When the (001) surface plane of tetragonal Al12Pb (#139) (slab: large) is calculated with r²SCAN, the adsorption energy of O by r2SCAN is -1.767 eV.